TiScN2 [P4/mmm] / r2SCAN / average QTAIM atomic volume of Sc: 8.1 Å³ / average QTAIM atomic volume of Ti: 8.2 Å³ / average QTAIM atomic volume of N: 12.5 Å³
V12Ge3Si [Pmmm] / r2SCAN / average QTAIM atomic volume of V: 11.5 Å³ / average QTAIM atomic volume of Ge: 18.2 Å³ / average QTAIM atomic volume of Si: 17.5 Å³
Zr2CrPt [P4/mmm] / r2SCAN / average QTAIM atomic volume of Zr: 14.6 Å³ / average QTAIM atomic volume of Cr: 17.9 Å³ / average QTAIM atomic volume of Pt: 24.1 Å³
Ni4U3P4 [Immm] / r2SCAN / average QTAIM atomic volume of U: 19.6 Å³ / average QTAIM atomic volume of Ni: 12.3 Å³ / average QTAIM atomic volume of P: 16.6 Å³
MnLuLiO3 [Cmcm] / r2SCAN+U / average QTAIM atomic volume of Li: 3.6 Å³ / average QTAIM atomic volume of Lu: 13.4 Å³ / average QTAIM atomic volume of Mn: 12.2 Å³ / average QTAIM atomic volume of O: 19.2 Å³
WAl6Ca4O16 [I-4] / r2SCAN / average QTAIM atomic volume of Ca: 13.3 Å³ / average QTAIM atomic volume of Al: 3.5 Å³ / average QTAIM atomic volume of W: 12.5 Å³ / average QTAIM atomic volume of O: 19.8 Å³
CrSbSe4 [C2/m] / r2SCAN+rVV10 / average QTAIM atomic volume of Cr: 10.6 Å³ / average QTAIM atomic volume of Sb: 18.0 Å³ / average QTAIM atomic volume of Se: 28.7 Å³
ZrLaAsO [P4/nmm] / r2SCAN / average QTAIM atomic volume of La: 20.6 Å³ / average QTAIM atomic volume of Zr: 18.0 Å³ / average QTAIM atomic volume of As: 32.1 Å³ / average QTAIM atomic volume of O: 14.2 Å³
TlK3Cl6 [P21/c] / r2SCAN+rVV10 / average QTAIM atomic volume of K: 21.3 Å³ / average QTAIM atomic volume of Tl: 17.5 Å³ / average QTAIM atomic volume of Cl: 35.3 Å³
V2TiB [Cmcm] / r2SCAN / average QTAIM atomic volume of Ti: 10.7 Å³ / average QTAIM atomic volume of V: 12.6 Å³ / average QTAIM atomic volume of B: 12.8 Å³
dibenzotetrathiafulvalene [P-1] / r2SCAN+rVV10 / average QTAIM atomic volume of C: 10.7 Å³ / average QTAIM atomic volume of H: 6.6 Å³ / average QTAIM atomic volume of S: 25.3 Å³
Hf4IrAg [P4/mmm] / r2SCAN / average QTAIM atomic volume of Hf: 17.7 Å³ / average QTAIM atomic volume of Ir: 23.8 Å³ / average QTAIM atomic volume of Ag: 23.2 Å³
NaCs2PCl6 [Fm-3m] / r2SCAN+rVV10 / average QTAIM atomic volume of Cs: 35.9 Å³ / average QTAIM atomic volume of Na: 8.8 Å³ / average QTAIM atomic volume of P: 12.2 Å³ / average QTAIM atomic volume of Cl: 30.2 Å³
RhPd3Se8 [R-3m] / r2SCAN+rVV10 / average QTAIM atomic volume of Pd: 15.3 Å³ / average QTAIM atomic volume of Rh: 15.1 Å³ / average QTAIM atomic volume of Se: 24.6 Å³
AlZn2Sc3 [Cmmm] / r2SCAN / average QTAIM atomic volume of Sc: 12.4 Å³ / average QTAIM atomic volume of Zn: 24.4 Å³ / average QTAIM atomic volume of Al: 26.3 Å³
Sn4PdRh3La2 [P-4m2] / r2SCAN / average QTAIM atomic volume of La: 22.9 Å³ / average QTAIM atomic volume of Rh: 22.9 Å³ / average QTAIM atomic volume of Pd: 21.4 Å³ / average QTAIM atomic volume of Sn: 21.3 Å³